First-principles data

formula  space group  case  functional  remark  result
a-SiO2 surface at a coverage of 4.1 OH/nm²  -  band of the C-H stretch of CH bonded to two C and Hf (5 modes per cell) at the reacting site before the step O-H* + O-Hf(C5H5)(NMe2)2* → (O)2Hf(C5H5)(NMe2)* + HNMe2 (earlier: HfCp(NMe2)3 binds at O-H and loses NMe2 as HNMe2), cell area 1.5 nm²  r2SCAN+rVV10  such values missed their lab check in r2SCAN+rVV10; one small patch, and a learned potential made the glass  intensity-weighted band centre (harmonic) 3226 cm-1; anharmonicity-corrected wavenumber (Morse model) 3102 cm-1; ν̃_harm with H replaced by ²H 2395 cm-1
diamond cubic Si  Fd-3m  Bi on Si's site next to interstitial H, charge 0, C3v symmetry, local vibrational mode: the 2nd highest of 2, a bend or wag of H across its bond to Si, 2-fold degenerate  r²SCAN  -  harmonic wavenumber 799 cm-1; harmonic frequency calculated in the 64-atom host supercell with one k-point 810 cm-1; harmonic wavenumber with deuterium substituted for the hydrogen atom of the defect 572 cm-1
β-Si3N4(0001) with 6.0 NH2 and 6.0 NH per nm²  -  band of the antisymmetric C-H stretch of CH3 bonded to C (2 modes per cell) at the reacting site after the step N-H* + Si(nPr)Cl3 → N-Si(nPr)Cl2* + HCl, 1.5 nm² cell  PBEsol  such values missed their lab check in r2SCAN+rVV10; the product may have lower forms  intensity-weighted band centre (harmonic) 3016 cm-1